According to r²SCAN, interstitial cadmium diffusion in Ta4N5 (space group #87) has a net Bader charge of the Cd atom in the transition state of 1.14 e, a local magnetic moment on Cd in the transition state of 0 μB, a relaxation volume at the saddle point of 19.6 Å³ and a d_min(Cd-N) at the TS of 2.18 Å.